Y$_2$Ga$_2$AlAs$_5$ in No. 160 was studied in HSE, where its theoretical density equals 4.417 g/cm^3, its nearest-neighbor distance averaged over all atoms equals 2.530 Å, its a equals 4.167 Å, its c-axis lattice parameter equals 53.93 Å and its mean first-shell distance ⟨R⟩ for the As site equals 2.594 Å. Within r²SCAN, FeGa$_2$Si in No. 194 ((0001) plane strained biaxially by -1.2%) is found to have a lowest zone-center optical phonon frequency (negative if imaginary) of 105.4 cm⁻¹. Within r2SCAN+D3(BJ), Ir$_4$P$_4$Te$_3$S in No. 146 ((0001) plane strained biaxially by -3%) is found to have a mean atomic volume of 16.9 Å³/atom. Within B3PW91, Li$_2$MgGeS$_4$ in No. 82 is found to have a mean atomic volume of 21.1 Å³/atom. NbMo$_7$C$_4$ in No. 156 was studied in GGA-PBEsol, where its mean atomic volume equals 12.4 Å³/atom. Within HSE, PbZn$_3$Te$_4$ in No. 215 is found to have a lowest zone-center optical phonon frequency (negative if imaginary) of 36.03 cm⁻¹. Within r2SCAN+rVV10, AcZn$_2$PN$_4$ in No. 121 is found to have a mean atomic volume of 12.4 Å³/atom. Ta$_2$NbV$_3$ in No. 166 was studied in GGA-PBEsol, where its average DOS within approximately ±0.4 eV of the Fermi level equals 1.118 states/eV per atom, its shear modulus (VRH average) equals 57.76 GPa, its polycrystalline Young's modulus (Hill) equals 158.5 GPa, its maximum zone-centre phonon frequency ω$_{max}$ of the modelled cell equals 383.0 cm⁻¹, its ΔE$_{mix}$ vs. Fd$\bar{3}$m TaV$_2$ and Fd$\bar{3}$m TaNb$_2$ equals 16.79 meV per atom and its VRH Poisson's ratio equals 0.372. SrAg2Zn in R3m was studied in GGA-PBEsol, where its average DOS within approximately ±0.2 eV of the Fermi level equals 0.424 states/eV per atom, its average electron speed at the Fermi level equals 7.654 10⁵ m/s, its shear modulus (VRH average) equals 16.68 GPa, its polycrystalline Young's modulus (Hill) equals 44.63 GPa, its c$_{11}$ equals 94.65 GPa and its c$_{12}$ equals 49.92 GPa. Within r2SCAN+rVV10, beta-oxalic acid (C$_2$H$_2$O$_4$) (pressurized to 2 GPa) is found to have a calculated smallest direct gap of 3.824 eV. Sr4Zn3HgAs4 in P1 was studied in HSE, where its calculated energy gap equals 0.73 eV. InAl$_3$BiAs$_3$ in No. 6 was studied in r²SCAN, where its ΔH$_f$ equals -0.38 eV per atom. Within HSE, IrNi$_2$GaB in No. 123 is found to have a mean atomic volume of 11.7 Å³/atom. Within HSE, HgTlInSnBr$_4$ in No. 8 (remark: without LO-TO splitting) is found to have a maximum zone-center phonon frequency (no LO-TO splitting) of 126 cm⁻¹. Within r²SCAN, TaPd$_2$Cu in No. 139 is found to have a ρ(300 K) of 33.6 uOhm cm. Within AK13, Cs$_2$KRbAu$_2$P$_2$ in No. 6 is found to have a one-third of the trace of the high-frequency dielectric tensor of 4.922 and a zero-frequency electronic refractive index (directional average) of 2.219. Within LDA, WB$_2$ in No. 59 is found to have an average DOS within approximately ±0.2 eV of the Fermi level of 0.150 states/eV per atom. HfWS$_2$Te$_2$ in No. 187 was studied in vdW-DF2, where its c$_{44}$ equals 5.25 GPa and its VRH Poisson's ratio equals 0.285. Within MACE-MPA-0+D3(BJ) (machine-learned potential), α-Bi$_2$SeO$_5$ (uniaxial ε_[001] = +1.6%, ε$_⊥$ = 0) is found to have a lowest zone-center optical phonon frequency (negative if imaginary) of -41.73 cm⁻¹. Ti$_2$FeIr$_2$PdAl$_2$ in No. 115 was studied in SevenNet-l3i5 (machine-learned potential), where its lowest zone-center optical phonon frequency (negative if imaginary) equals 25.10 cm⁻¹. RbK3S2 in P-4m2 was studied in HSE, where its calculated energy gap equals 3.12 eV. GaVO$_4$ in No. 82 (pressurized to 2 GPa) was studied in HSE, where its theoretical density equals 2.957 g/cm^3, its nearest-neighbor distance averaged over all atoms equals 1.714 Å, its minimum distance from V to its nearest neighbors equals 1.692 Å, its maximum distance from V to its first-shell neighbors equals 1.692 Å and its ΔV/V equals -16.86 %. BeMgSnSiP4 in I-4 was studied in LDA, where its m$_h$* (harmonic average over directions) equals 0.296 m0. Mo$_4$AlPt$_3$ in No. 38 was studied in GGA-PBEsol, where its ΔH$_f$ equals -0.31 eV per atom. LuGe$_2$NbO$_8$ in No. 82 was studied in GGA-PBEsol, where its static relative permittivity equals 23.5. Ba$_2$LiAgP$_2$ in No. 12 was studied in MACE-MPA-0 (machine-learned potential), where its bulk modulus B$_0$ equals 47 GPa. Within LDA, LaAg$_2$GeSi in No. 107 is found to have an average DOS within approximately ±0.2 eV of the Fermi level of 0.243 states/eV per atom. Within r2SCAN+D3(BJ), Ag4OSe in P4mm (remark: doubtful: it relaxed to a cell whose proportions differ from the given one's by over 8%) is found to have a ΔH$_f$ of -0.01 eV per atom. B$_2$PAs in No. 115 (-2.4% [100] uniaxial strain) was studied in PBEsol on HSE06 bands+SOC (remark: doubtful), where its mean mobility of electrons over crystal directions at 300 K equals 833.5 cm²/Vs, its μ$_n$ (∥ stress, 300 K) equals 583.6 cm²/Vs, its average electron mobility perpendicular to the stress at 300 K equals 958.4 cm²/Vs, its p-type carrier mobility at 300 K (orientational average) equals 3345 cm²/Vs, its longitudinal hole mobility μ$_h$ (along the stress, T = 300 K) equals 6059 cm²/Vs and its mean hole mobility transverse to the applied stress at 300 K equals 1988 cm²/Vs. TiPdAl in P63/mmc (+2% biaxial strain in the (0001) plane) was studied in r²SCAN, where its average DOS within approximately ±0.2 eV of the Fermi level equals 0.650 states/eV per atom, its total energy per atom referenced to zero strain equals 9.577 meV per atom and its average in-plane normal stress (+ tensile, − compressive) equals 5.303 GPa. Within r²SCAN, MgPtAgIn in No. 216 (in the MgPtCuIn lattice) is found to have a lowest zone-center optical phonon frequency (negative if imaginary) of 106.7 cm⁻¹ and a mean free path of electrons at 300 K of 20.11 nm. AuIrO2 in P63/mmc was studied in HSE, where its calculated energy gap equals 2.04 eV.